First-principles data

| Crystal | Space group | System | Method | Remark | Theoretical E_g [eV] |
|---|---|---|---|---|---|
| SrCaTe2 | R-3m | - | DD-PBE0 | - | 2.50 |
| In4AsBi3 | Pmm2 | - | N12 | - | 0.00 |
| Ca2CdSeO6 | R3 | fixed Ca2CdTeO6 cell | B3LYP | - | 2.89 |
| MgMnPd4Au2N2 | I4/mmm | - | HISS | not the ground state | 0.00 |